Simulation summary

* a regular Si-Si bond with added N near the interface of SiO2 on Si0.75Ge0.25(001) strained to Si, 1.6 Å into the Si0.75Ge0.25 from interface 1: r²SCAN (remark: one site in one model; the defect moves or rebonds away from this site; its rebonding leaves an atom further out short of a bond; the same calculation in HSE06 missed its lab check) defect transition level (+1/-1) above E_V of Si0.75Ge0.25 0.44 eV